Relaxed structures from a DFT study of interstitial H near the interface of Al2SiO5 on GaN(0001)

They can include metastable forms and reference structures, such as a clean host or a free molecule. Learned potentials proposed many of the starting structures, and made any amorphous part.

A periodic cell (Al30Ga75H5N75O76Si15, net moment 1 μB), relaxed in r2SCAN:
276
Lattice="11.4785 0 0 -0.4415 11.47 0 0.5053 -0.5656 23.5528" pbc="T T T"
N 3.594 0.922 0.029
N 0.458 1.662 0.046
N 10.288 7.84 0.049
N 7.239 8.595 0.03
N 1 10.133 0.019
N 5.799 3.274 0.052
N 2.714 3.952 0.06
N 8.066 5.549 0.091
N 9.382 10.866 0.065
Ga 8.46 0.713 0.511
Ga 3.632 7.536 0.525
Ga 5.381 1.44 0.569
Ga 10.676 3.002 0.633
Ga 7.625 3.745 0.648
Ga 1.411 5.291 0.609
Ga 9.885 6.002 0.609
Ga 6.69 6.829 0.634
Ga 0.595 8.325 0.645
Ga 5.847 9.818 0.563
Ga 2.82 10.542 0.588
Ga 2.235 2.183 0.688
Ga 4.457 4.57 0.688
Ga 8.938 9.075 0.718
Ga -0.33 11.371 0.711
N 8.474 0.685 2.483
N 5.398 1.439 2.512
N 3.619 7.559 2.519
N 5.848 9.876 2.522
N 2.76 10.614 2.544
N 2.293 2.192 2.607
N 10.686 2.978 2.576
N 7.606 3.742 2.568
N 4.5 4.508 2.606
N 1.428 5.289 2.56
N 9.829 6.037 2.561
N 6.72 6.808 2.583
N 0.567 8.329 2.574
N 8.95 9.095 2.63
N -0.342 11.373 2.624
Ga 6.724 0.174 3.187
Ga 3.636 0.917 3.211
Ga 0.525 1.697 3.246
Ga 8.922 2.456 3.2
Ga 5.832 3.227 3.196
Ga 2.732 3.993 3.221
Ga 11.143 4.764 3.212
Ga 8.054 5.539 3.206
Ga 4.947 6.307 3.204
Ga 1.887 7.058 3.226
Ga 10.281 7.815 3.229
Ga 7.16 8.593 3.211
Ga 4.081 9.338 3.18
Ga 1.007 10.11 3.234
Ga 9.356 10.891 3.227
N 6.727 0.178 5.14
N 8.931 2.46 5.144
N 5.837 3.232 5.14
N 4.951 6.297 5.149
N 4.076 9.351 5.141
N 3.633 0.93 5.16
N 0.541 1.693 5.189
N 2.741 3.988 5.166
N 11.148 4.759 5.155
N 8.054 5.53 5.152
N 1.875 7.061 5.171
N 10.276 7.828 5.173
N 7.163 8.595 5.159
N 0.995 10.12 5.18
N 9.372 10.887 5.17
Ga 11.58 -0.092 5.832
Ga 8.492 0.684 5.802
Ga 5.396 1.452 5.783
Ga 2.311 2.206 5.817
Ga 10.696 2.977 5.793
Ga 7.606 3.739 5.774
Ga 4.511 4.513 5.781
Ga 1.432 5.276 5.8
Ga 9.827 6.039 5.783
Ga 6.715 6.805 5.78
Ga 3.643 7.574 5.805
Ga 0.562 8.342 5.827
Ga 8.933 9.097 5.799
Ga 5.832 9.863 5.797
Ga 2.76 10.616 5.824
N 8.505 0.686 7.749
N 5.388 1.464 7.727
N 10.704 2.979 7.74
N 7.609 3.738 7.724
N 4.505 4.517 7.73
N 1.437 5.282 7.746
N 9.838 6.043 7.725
N 6.71 6.802 7.726
N 3.646 7.573 7.749
N 11.573 -0.095 7.798
N 2.307 2.205 7.782
N 0.575 8.362 7.782
N 8.937 9.093 7.752
N 5.827 9.868 7.751
N 2.754 10.618 7.788
Ga 6.722 0.197 8.341
Ga 8.058 5.539 8.309
Ga 3.646 0.926 8.406
Ga 0.527 1.697 8.396
Ga 8.943 2.476 8.371
Ga 5.829 3.251 8.354
Ga 2.752 4.007 8.386
Ga 11.156 4.761 8.359
Ga 4.948 6.29 8.396
Ga 1.893 7.063 8.395
Ga 10.284 7.828 8.368
Ga 7.162 8.584 8.366
Ga 4.07 9.334 8.441
Ga 9.357 10.864 8.427
Ga 0.998 10.141 8.475
N 8.08 5.556 10.237
N 6.721 0.228 10.264
N 8.956 2.494 10.334
N 5.824 3.271 10.301
N 11.169 4.755 10.311
N 1.905 7.059 10.332
N 10.323 7.816 10.31
N 7.152 8.573 10.307
N 3.65 0.927 10.375
N 0.508 1.694 10.364
N 2.739 4.008 10.354
N 4.944 6.272 10.353
N 4.069 9.31 10.406
N 9.32 10.85 10.411
N 0.993 10.177 10.497
Ga 7.605 3.8 10.841
Ga 8.452 0.713 10.944
Ga 5.417 1.472 10.92
Ga 2.293 2.207 10.875
Ga 1.433 5.303 10.95
Ga 9.838 6.043 10.851
Ga 6.722 6.783 10.884
Ga 0.596 8.331 10.949
Ga 5.854 9.889 10.891
Ga 11.496 -0.065 11.046
Ga 10.704 3.007 10.978
Ga 4.504 4.517 11.005
Ga 8.92 9.014 11.011
Ga 3.649 7.525 11.117
Ga 2.822 10.617 11.125
H 9.017 8.612 12.485
O 5.985 10.352 12.606
O 2.257 2.07 12.749
O 7.582 3.839 12.694
O 9.791 5.678 12.7
O 6.834 6.41 12.675
O 8.366 1.082 12.812
O 5.479 1.825 12.79
O 1.164 5.485 12.849
O 1.014 8.231 12.769
O 11.103 0.371 12.901
O 11.115 3.161 12.897
O 4.158 4.197 12.862
O 3.578 7.083 12.906
O 3.298 10.643 12.914
Al 7.142 2.262 13.384
Al 0.625 1.774 13.511
Al 3.892 2.27 13.544
Al 11.136 4.841 13.488
Al 8.19 5.441 13.491
Al 2.126 6.695 13.761
Al 9.522 0.182 13.861
O 8.148 10.097 13.978
Si 6.463 10.083 14.079
Si 0.578 8.87 14.196
Al 6.358 7.066 14.271
Si 4.266 4.815 14.389
Si 2.878 10.891 14.429
O 10.514 8.941 14.461
O 1.367 10.244 14.496
O 8.137 7.057 14.599
O 5.941 8.666 14.626
O 3.502 1.007 14.763
O 5.523 5.655 14.844
Al 8.854 8.649 14.813
O 8.716 4.518 14.895
O 4.171 3.283 15.042
O 2.888 5.472 15.049
O 7.241 2.358 15.058
O 1.156 7.567 15.079
O 6.514 -0.285 15.157
O 0.822 1.688 15.175
O 11.157 5.28 15.262
O 9.74 0.74 15.449
O 3.575 10.338 15.866
Si 9.731 4.791 16.041
Al 0.079 6.792 16.413
O 8.604 9.224 16.394
Al 3.782 2.248 16.5
Si 6.755 2.432 16.529
Al 5.213 11.063 16.642
Al 1.105 0.97 16.657
O 5.405 1.485 16.752
Al 2.605 4.936 16.847
O 10.013 3.424 16.917
O 0.785 10.697 16.949
Al 9.49 1.288 17.004
O 1.519 3.537 16.981
O 9.686 6.149 16.978
O 6.635 3.908 17.129
O 2.754 1.052 17.335
O 11.164 8.219 17.344
O 1.445 6.199 17.384
Al 2.668 10.689 17.422
O 7.81 1.628 17.55
O 3.918 3.845 17.522
O 3.909 6.687 17.646
O 6.7 6.814 17.714
Al 11.555 3.288 17.815
Si 8.149 9.693 17.81
O 6.536 10.132 17.758
O 11.247 1.425 17.932
Si 0.402 9.469 17.963
O 9.37 -0.293 18.205
Al 8.412 6.766 18.216
O 2.032 9.078 18.174
O 4.236 10.84 18.231
Al 5.443 4.156 18.349
Al 2.419 7.328 18.395
Si 5.303 6.928 18.495
O 8.447 8.46 18.821
O 5.879 2.626 19.224
Al 5.451 10.062 19.22
O 11.222 10.181 19.224
Al 10.726 0.13 19.271
O 11.235 4.126 19.305
O 8.746 5.361 19.301
O 4.985 8.315 19.305
Al 7.446 1.75 19.379
O 5.342 5.55 19.462
O 9.026 2.616 19.552
Si 9.653 4.152 19.756
H 5.206 2.373 19.908
O 7.124 0.095 19.978
O 2.073 6.954 20.004
O 10.634 0.932 20.896
O 5.353 10.031 21.074
O 1.717 -0.37 21.281
O 7.502 2.038 21.337
O 1.43 2.548 21.274
O 2.35 4.703 21.259
O 9.402 7.279 21.286
O 6.37 7.453 21.315
O 2.928 9.061 21.322
O 8.034 9.828 21.335
O 4.69 2.561 21.39
O 10.024 3.86 21.37
O 6.611 4.415 21.429
O 0.239 8.64 21.434
Al 9.354 2.165 21.533
Al 0.44 4.221 21.514
Al 5.639 5.863 21.482
O 0.319 6.025 21.454
Si 2.4 6.339 21.453
O 4.042 6.673 21.463
Al 4.598 8.432 21.491
Si 6.76 10.786 21.486
Al 0.803 0.99 21.75
Al 7.937 8.108 21.687
Al 3.059 3.188 21.78
Si 1.519 9.594 21.797
Si 6.24 2.948 21.907
Si 10.887 7.31 21.85
H 4.07 0.343 22.561
H 8.56 4.978 22.624
H 9.886 10.224 22.598
N 7.18 -0.333 23.246
N 2.317 6.512 23.338
N 9.427 1.929 23.418
N 11.693 4.159 23.476
N 5.473 5.704 23.511
N 4.633 8.73 23.463

A periodic cell (Al30Ga75H5N75O76Si15, charge -1), relaxed in r2SCAN:
276
Lattice="11.4785 0 0 -0.4415 11.47 0 0.5053 -0.5656 23.5528" pbc="T T T"
N 3.613 0.972 0.001
N 0.496 1.707 0.037
N 1.026 10.193 0.037
N 2.71 3.995 0.066
N 8.092 5.611 0.11
N 10.292 7.903 0.069
N 7.247 8.673 0.075
N 9.401 10.914 0.091
Ga 8.458 0.744 0.533
Ga 5.427 1.493 0.459
Ga 7.625 3.776 0.51
Ga 3.653 7.589 0.505
Ga 10.716 3.054 0.632
Ga 4.505 4.568 0.563
Ga 1.422 5.359 0.6
Ga 9.902 6.056 0.596
Ga 6.705 6.889 0.61
Ga 0.595 8.389 0.64
Ga 5.86 9.906 0.571
Ga 2.848 10.59 0.586
Ga 2.26 2.225 0.665
Ga 8.949 9.127 0.733
Ga -0.315 11.424 0.702
N 8.487 0.711 2.512
N 5.408 1.487 2.451
N 7.6 3.76 2.481
N 4.529 4.515 2.52
N 3.628 7.585 2.516
N 0.111 -0.061 2.624
N 2.308 2.219 2.592
N 10.709 3.008 2.583
N 1.446 5.323 2.557
N 9.842 6.065 2.563
N 6.729 6.84 2.575
N 0.576 8.363 2.579
N 5.852 9.907 2.551
N 2.774 10.649 2.55
N 8.96 9.128 2.651
Ga 6.721 0.215 3.164
Ga 3.66 0.956 3.181
Ga 0.545 1.728 3.237
Ga 8.925 2.495 3.158
Ga 5.847 3.251 3.153
Ga 2.763 4.02 3.173
Ga 11.159 4.794 3.197
Ga 8.054 5.551 3.153
Ga 4.956 6.314 3.151
Ga 1.898 7.089 3.212
Ga 10.288 7.841 3.22
Ga 7.162 8.621 3.199
Ga 4.091 9.361 3.169
Ga 1.018 10.145 3.221
Ga 9.367 10.924 3.226
N 6.72 0.2 5.131
N 3.64 0.947 5.143
N 8.928 2.481 5.118
N 5.838 3.243 5.111
N 2.754 3.999 5.133
N 11.154 4.769 5.144
N 8.05 5.53 5.117
N 4.949 6.294 5.113
N 4.074 9.359 5.137
N 0.551 1.709 5.184
N 1.877 7.07 5.159
N 10.276 7.839 5.167
N 7.16 8.603 5.153
N 0.997 10.136 5.17
N 9.373 10.906 5.168
Ga 6.711 6.805 5.75
Ga 11.582 -0.077 5.818
Ga 8.486 0.705 5.782
Ga 5.395 1.47 5.779
Ga 2.322 2.222 5.807
Ga 10.693 2.987 5.772
Ga 7.601 3.747 5.758
Ga 4.516 4.518 5.767
Ga 1.441 5.279 5.777
Ga 9.82 6.042 5.751
Ga 3.649 7.572 5.781
Ga 0.567 8.351 5.803
Ga 8.929 9.111 5.775
Ga 5.833 9.877 5.777
Ga 2.764 10.633 5.806
N 8.493 0.686 7.732
N 5.378 1.464 7.728
N 10.691 2.968 7.72
N 7.59 3.724 7.713
N 4.5 4.503 7.722
N 1.437 5.263 7.721
N 9.822 6.027 7.691
N 6.697 6.787 7.702
N 3.644 7.551 7.726
N 8.925 9.094 7.724
N 5.825 9.866 7.732
N 11.565 -0.096 7.778
N 2.311 2.203 7.781
N 0.574 8.353 7.751
N 2.753 10.618 7.77
Ga 6.713 0.195 8.336
Ga 11.15 4.751 8.333
Ga 8.043 5.524 8.295
Ga 10.271 7.818 8.312
Ga 7.153 8.569 8.339
Ga 3.643 0.917 8.423
Ga 0.523 1.695 8.385
Ga 8.931 2.47 8.369
Ga 5.815 3.244 8.382
Ga 2.751 4.005 8.406
Ga 4.939 6.27 8.4
Ga 1.886 7.043 8.373
Ga 4.065 9.315 8.406
Ga 0.991 10.136 8.443
Ga 9.346 10.863 8.407
N 8.055 5.522 10.22
N 10.294 7.798 10.23
N 6.703 0.209 10.258
N 0.499 1.68 10.343
N 8.935 2.472 10.33
N 5.799 3.249 10.337
N 11.151 4.733 10.27
N 1.876 7.023 10.3
N 7.14 8.539 10.279
N 3.641 0.892 10.403
N 2.73 4.001 10.379
N 4.923 6.233 10.358
N 4.06 9.263 10.353
N 0.975 10.158 10.438
N 9.301 10.837 10.387
Ga 9.826 6.032 10.799
Ga 2.283 2.194 10.894
Ga 7.588 3.772 10.87
Ga 6.702 6.753 10.88
Ga 0.558 8.309 10.879
Ga 5.834 9.852 10.855
Ga 11.488 -0.084 11.017
Ga 8.431 0.693 10.954
Ga 5.41 1.444 10.974
Ga 10.69 2.994 10.969
Ga 1.389 5.28 10.984
Ga 8.911 8.987 10.97
Ga 4.481 4.491 11.101
Ga 3.608 7.49 11.104
Ga 2.803 10.548 11.105
H 9.071 8.566 12.431
O 9.766 5.712 12.621
O 6.026 10.292 12.564
O 2.22 2.103 12.742
O 7.587 3.788 12.729
O 6.792 6.332 12.664
O 0.887 8.189 12.662
O 8.349 1.03 12.833
O 5.497 1.76 12.846
O 11.1 0.319 12.87
O 11.051 3.12 12.857
O 1.066 5.391 12.868
O 3.521 6.936 12.854
O 3.242 10.212 12.857
O 4.17 4.064 12.985
Al 0.602 1.759 13.491
Al 7.147 2.216 13.48
Al 8.208 5.4 13.464
Al 3.87 2.158 13.639
Al 10.974 4.782 13.561
Al 9.524 0.094 13.827
Al 2.162 6.453 13.797
O 8.205 9.963 13.934
Si 6.511 9.995 14.031
Si 0.566 8.709 14.134
Al 6.299 6.95 14.275
Si 2.823 10.665 14.338
O 3.389 0.757 14.508
O 10.524 8.535 14.524
O 1.274 10.106 14.486
Si 4.284 4.602 14.552
O 8.074 6.899 14.621
O 5.964 8.584 14.568
O 9.159 4.468 14.683
Al 8.838 8.487 14.831
O 5.499 5.546 14.903
O 1.304 7.491 15.008
O 6.589 -0.348 15.089
O 7.282 2.535 15.147
O 2.846 5.266 15.077
O 0.73 1.725 15.152
O 4.196 3.087 15.22
O 11.32 5.318 15.337
O 9.687 0.645 15.41
O 3.586 10.215 15.777
Si 9.865 4.843 16.061
Al 0.162 6.87 16.356
O 8.632 9.153 16.371
Si 6.826 2.354 16.637
Al 5.252 10.918 16.568
Al 1.272 1.263 16.672
O 5.558 1.308 16.741
Al 2.391 4.773 16.838
O 9.653 6.215 16.924
Al 9.534 0.994 17.02
O 10 3.562 17.019
O 0.847 10.872 16.974
Al 4.113 2.38 17.075
O 1.396 3.305 17.134
O 11.238 8.314 17.226
O 2.924 1.098 17.252
Al 2.71 10.716 17.318
O 6.386 3.66 17.437
O 1.456 6.181 17.396
O 7.966 1.615 17.592
O 3.821 4.131 17.597
O 6.539 9.981 17.65
O 3.988 6.91 17.71
O 6.736 6.789 17.773
Si 8.139 9.579 17.791
Si 0.472 9.553 17.886
O 11.174 1.382 17.965
Al 11.405 3.219 17.989
O 2.064 9.101 18.088
O 4.256 10.737 18.139
O 9.411 -0.428 18.217
Al 8.432 6.719 18.253
Al 2.45 7.357 18.387
Si 5.351 6.941 18.572
H 4.54 2.354 18.773
Al 5.261 3.904 18.795
O 8.497 8.407 18.832
Al 5.487 10.1 19.21
O 11.306 10.143 19.218
Al 10.778 0.053 19.293
O 8.811 5.358 19.348
Al 7.633 1.601 19.45
O 11.252 4.115 19.469
O 5.124 8.346 19.454
O 5.365 5.566 19.57
O 7.04 -0.027 19.684
O 9.135 2.577 19.653
Si 9.639 4.138 19.888
O 6.451 2.764 19.996
O 2.045 7.036 20.016
O 10.814 0.875 20.899
O 4.585 3.51 21.242
O 5.404 10.208 21.164
O 1.868 -0.327 21.288
O 1.459 2.625 21.275
O 2.192 4.875 21.31
O 9.355 7.464 21.32
O 8.079 9.975 21.322
Si 7.314 -0.417 21.42
O 7.983 1.178 21.36
O 11.554 6.064 21.401
O 6.384 7.554 21.422
O 2.967 9.039 21.374
Si 6.175 3.264 21.547
O 9.994 3.807 21.489
Al 0.378 4.325 21.489
O 6.939 4.669 21.549
Al 5.698 5.933 21.478
Si 2.481 6.485 21.457
O 4.093 6.745 21.489
Al 4.71 8.542 21.48
O 0.261 8.706 21.479
Al 9.524 2.009 21.566
Al 0.94 1.03 21.731
Al 7.916 8.284 21.725
Al 2.972 3.415 21.785
Si 1.569 9.627 21.811
Si 10.838 7.401 21.853
H 4.054 0.332 22.535
H 8.552 5.063 22.644
H 9.881 10.276 22.624
N 7.214 -0.345 23.347
N 6.335 2.712 23.257
N 2.321 6.592 23.343
N 9.498 1.946 23.474
N 11.713 4.22 23.491
N 5.485 5.747 23.517
N 4.653 8.783 23.496

A periodic cell (Al30Ga75H5N75O76Si15, charge -1), relaxed in r2SCAN:
276
Lattice="11.4785 0 0 -0.4415 11.47 0 0.5053 -0.5656 23.5528" pbc="T T T"
N 3.621 0.939 0.013
N 4.923 6.299 0.006
N 1.044 10.128 0.02
N 0.491 1.663 0.06
N 2.683 3.979 0.078
N 8.068 5.51 0.071
N 10.306 7.826 0.054
N 7.25 8.505 0.11
N 9.425 10.832 0.122
Ga 5.432 1.491 0.457
Ga 7.575 3.685 0.51
Ga 3.616 7.574 0.51
Ga 8.514 0.684 0.581
Ga 10.671 2.988 0.605
Ga 4.484 4.524 0.598
Ga 1.386 5.297 0.598
Ga 9.867 5.98 0.585
Ga 5.89 9.8 0.575
Ga 2.855 10.574 0.578
Ga 2.262 2.202 0.674
Ga 6.672 6.753 0.657
Ga 0.595 8.336 0.652
Ga 8.954 9.042 0.735
Ga -0.291 11.368 0.703
N 8.488 0.667 2.533
N 5.409 1.432 2.462
N 7.601 3.718 2.505
N 3.607 7.571 2.524
N 5.855 9.86 2.54
N 2.767 10.617 2.545
N 2.297 2.188 2.603
N 10.684 2.97 2.568
N 4.497 4.494 2.567
N 1.413 5.291 2.561
N 9.818 6.026 2.553
N 6.712 6.777 2.606
N 0.558 8.332 2.586
N -0.334 11.368 2.628
N 8.95 9.08 2.651
Ga 5.832 3.218 3.146
Ga 6.715 0.172 3.172
Ga 3.654 0.925 3.182
Ga 0.527 1.696 3.228
Ga 8.913 2.461 3.179
Ga 2.736 3.995 3.185
Ga 11.134 4.755 3.196
Ga 8.042 5.498 3.178
Ga 4.926 6.285 3.173
Ga 1.878 7.056 3.216
Ga 10.274 7.797 3.228
Ga 7.157 8.567 3.205
Ga 4.082 9.337 3.176
Ga 1.014 10.111 3.229
Ga 9.367 10.874 3.236
N 6.709 0.175 5.134
N 3.623 0.927 5.147
N 8.914 2.457 5.137
N 5.822 3.222 5.116
N 2.727 3.985 5.145
N 11.13 4.751 5.146
N 8.035 5.515 5.141
N 4.932 6.286 5.133
N 4.064 9.347 5.141
N 0.526 1.691 5.179
N 1.856 7.055 5.165
N 10.255 7.818 5.176
N 7.148 8.583 5.158
N 0.981 10.115 5.178
N 9.357 10.879 5.179
Ga 11.564 -0.093 5.819
Ga 8.47 0.682 5.794
Ga 5.383 1.448 5.777
Ga 2.297 2.204 5.796
Ga 10.677 2.972 5.782
Ga 7.583 3.728 5.764
Ga 4.496 4.502 5.76
Ga 1.415 5.266 5.783
Ga 9.804 6.025 5.771
Ga 6.695 6.794 5.769
Ga 3.627 7.562 5.787
Ga 0.543 8.333 5.814
Ga 8.91 9.088 5.799
Ga 5.824 9.859 5.786
Ga 2.747 10.615 5.812
N 8.468 0.686 7.747
N 5.364 1.454 7.728
N 10.673 2.975 7.733
N 7.577 3.731 7.719
N 4.48 4.506 7.715
N 1.411 5.271 7.73
N 9.807 6.031 7.712
N 6.682 6.803 7.724
N 3.621 7.558 7.729
N 5.813 9.868 7.736
N 11.54 -0.095 7.779
N 2.28 2.2 7.766
N 0.539 8.348 7.765
N 8.899 9.092 7.753
N 2.725 10.608 7.777
Ga 8.026 5.535 8.305
Ga 6.692 0.184 8.364
Ga 3.614 0.92 8.395
Ga 0.498 1.693 8.388
Ga 8.912 2.472 8.373
Ga 5.797 3.245 8.357
Ga 2.727 4.002 8.382
Ga 11.129 4.758 8.357
Ga 4.918 6.277 8.395
Ga 1.867 7.053 8.378
Ga 10.242 7.818 8.353
Ga 7.124 8.586 8.39
Ga 4.063 9.32 8.41
Ga 0.953 10.13 8.446
Ga 9.324 10.869 8.421
N 8.039 5.556 10.229
N 6.677 0.215 10.297
N 0.465 1.692 10.349
N 8.915 2.495 10.336
N 5.782 3.264 10.303
N 2.707 4.003 10.345
N 11.136 4.76 10.305
N 4.903 6.26 10.35
N 1.866 7.053 10.307
N 10.254 7.813 10.284
N 7.101 8.589 10.344
N 4.063 9.294 10.344
N 3.598 0.913 10.363
N 0.912 10.161 10.445
N 9.272 10.869 10.395
Ga 7.564 3.804 10.843
Ga 5.361 1.466 10.926
Ga 2.248 2.207 10.878
Ga 9.796 6.043 10.854
Ga 6.678 6.781 10.893
Ga 0.534 8.312 10.916
Ga 8.409 0.723 10.972
Ga 10.668 3.011 10.98
Ga 4.463 4.509 11.041
Ga 1.405 5.301 10.966
Ga 8.882 9.031 11.01
Ga 5.795 9.898 10.999
Ga 2.752 10.568 11.019
Ga 11.443 -0.059 11.056
Ga 3.604 7.537 11.104
H 9.043 8.76 12.503
O 2.168 2.081 12.731
O 7.54 3.845 12.691
O 9.755 5.697 12.697
O 6.791 6.4 12.674
O 0.799 8.056 12.716
O 3.127 10.175 12.737
O 5.872 10.393 12.732
O 8.273 1.088 12.845
O 5.399 1.81 12.782
O 10.987 0.413 12.894
O 11.052 3.171 12.877
O 4.11 4.152 12.881
O 1.17 5.418 12.863
O 3.532 7.068 12.874
Al 7.045 2.284 13.382
Al 0.554 1.787 13.521
Al 11.099 4.845 13.494
Al 8.162 5.427 13.524
Al 3.79 2.11 13.605
Al 2.121 6.655 13.784
Al 9.429 0.205 13.919
Si 0.405 8.764 14.119
O 8.064 10.104 14.077
Si 6.357 10.096 14.22
O 1.015 10.251 14.152
Si 2.655 10.599 14.202
Al 6.258 6.999 14.279
Si 4.215 4.694 14.419
O 3.406 0.674 14.479
O 10.374 8.649 14.53
O 8.027 6.963 14.652
O 5.934 8.616 14.67
O 8.842 4.455 14.848
O 5.507 5.52 14.835
Al 8.701 8.579 14.885
O 6.998 2.523 15.038
O 3.982 3.168 15.088
O 2.923 5.495 15.09
O 1.153 7.58 15.051
O 0.797 1.812 15.19
O 11.227 5.284 15.264
O 6.447 -0.311 15.362
O 9.696 0.829 15.475
O 3.179 9.842 15.518
Si 9.81 4.776 16.035
Al 0.103 6.821 16.412
Al 1.123 0.844 16.528
O 8.546 9.164 16.464
Si 6.714 2.598 16.564
O 0.724 10.593 16.729
Al 3.629 2.489 16.807
O 5.337 1.744 16.925
O 10.174 3.414 16.878
O 9.712 6.143 16.95
Al 6.2 0.051 17.036
Al 2.821 5.129 16.958
Al 9.515 1.35 17.081
O 1.875 3.522 17.08
Al 2.807 10.566 17.058
O 2.791 0.94 17.157
O 6.831 4.017 17.259
O 7.685 1.458 17.377
O 1.475 6.222 17.402
O 11.221 8.196 17.428
O 4.139 4.043 17.637
Al 0.292 3.249 17.735
O 3.903 6.728 17.68
O 6.725 6.869 17.837
O 11.404 1.418 17.872
Si 0.473 9.506 17.907
Si 8.314 9.658 17.928
O 4.359 10.714 17.878
O 6.756 10.192 18.047
O 2.103 9.139 18.101
O 9.539 -0.301 18.156
Al 8.478 6.709 18.264
Al 2.397 7.409 18.415
Al 5.66 4.215 18.559
Si 5.298 6.978 18.565
O 8.641 8.394 18.884
H 6.234 0.533 19.244
O 9.128 2.458 19.219
O 11.334 4.053 19.229
O 8.838 5.238 19.25
Al 5.381 10.091 19.168
O 11.384 10.255 19.187
Al 10.852 0.183 19.251
O 4.918 8.368 19.364
Al 7.455 1.665 19.523
O 6.223 2.966 19.619
Si 9.721 3.968 19.63
O 5.321 5.661 19.567
O 2.074 7.068 20.036
O 8.303 0.327 20.587
O 10.818 0.93 20.871
O 5.682 10.187 20.958
O 10.068 3.641 21.24
O 2.379 4.753 21.225
O 1.774 -0.352 21.315
O 1.464 2.585 21.292
O 9.431 7.122 21.322
O 3.049 9.244 21.302
O 7.63 2.32 21.353
O 4.612 2.686 21.388
O 0.357 6.006 21.449
O 6.342 7.529 21.36
Al 9.347 1.886 21.486
Si 6.208 3.097 21.483
Al 0.413 4.174 21.456
O 6.638 4.635 21.535
Al 5.569 5.955 21.539
Si 2.377 6.369 21.458
O 4.003 6.794 21.519
Al 4.686 8.539 21.466
O 0.303 8.617 21.454
O 8.249 9.598 21.538
Si 7.136 10.727 21.581
Al 0.886 1.017 21.756
Al 3.059 3.255 21.781
Al 7.973 7.933 21.78
Si 1.581 9.613 21.789
Si 10.92 7.285 21.85
H 4.063 0.365 22.546
H 8.52 4.957 22.603
H 9.884 10.186 22.656
N 7.284 -0.399 23.318
N 9.457 1.851 23.42
N 6.288 2.722 23.438
N 2.303 6.523 23.36
N 11.672 4.151 23.454
N 4.671 8.778 23.457
